monoclinic hafnia, Sr(Hf)-Ti(Hf) pair, lowest-energy configuration for each charge state by r2SCAN meta-GGA (remark: not checked against measurements) => relaxation volume (charge -2, Fermi level at the valence band top) 12.9 Å³, relaxation volume (charge -2, Fermi level at the conduction band bottom) 11.2 Å³, slope of the formation energy with tensile biaxial strain in the (001) plane (charge -2, Fermi level at the valence band top) -180 meV/%, slope of the formation energy with tensile strain under uniaxial stress along [100] (charge -2, Fermi level at the valence band top) -143 meV/%